DFT results

Crystal & Symmetry & Case & Theory & Remark & Highest optical phonon frequency at Γ [cm^-1] \\
\hline
BaMgCu2 & R-3m & - & DFT (PBEsol) & without LO-TO splitting & 288 \\
Rb$_2$MgSiSe$_4$ & I$\bar{4}$2m, tetragonal & on the lattice of Rb2MgSiS4 & MACE-MPA-0 (machine-learned potential) & without LO-TO splitting & 409 \\
Na$_2$Bi$_2$O$_2$SSe & P4mm, tetragonal & +1.5% uniaxial strain along [001] & r2SCAN meta-GGA & without LO-TO splitting & 450 \\
Sb$_2$CrO$_2$Se$_3$ & I4/mmm, tetragonal & - & DFT (PBEsol) & without LO-TO splitting & 437 \\
ordered Ga$_{0.75}$Al$_{0.25}$N & R3m, rhombohedral & - & MACE-MPA-0 (machine-learned potential) & without LO-TO splitting & 758 \\
Ga$_2$NSb & Pmc2$_1$, orthorhombic & at 6 GPa & r2SCAN meta-GGA & without LO-TO splitting & 606 \\
YO2 & C2/m & - & r2SCAN meta-GGA & without LO-TO splitting & 898 \\
HfSeH$_2$ & R3m, rhombohedral & -2.25% biaxial strain in the (0001) plane, other dimensions held & DFT (PBEsol) & without LO-TO splitting & 1488 \\